Computed values

Formula	System	Functional	Remark	Integrated spin magnetization in the atom's Voronoi volume [electrons]	s-projected spin magnetization within the atom's PAW sphere [electrons]	Spin-up minus spin-down p occupation in the atom's PAW sphere [electrons]
4H-silicon carbide	N-S pair (N$_{\mathrm{i}}$–S$_{\mathrm{C}}$), 4H polytype, charge 0, spin 1/2, on the hexagonal site of C, about C1 symmetry, nucleus: C with 4 Si at 1.86 to 1.90 Å, 1.86 Å from the atom with the most spin	HSE06	this charge is never the stable one	0.030	0.004	0.006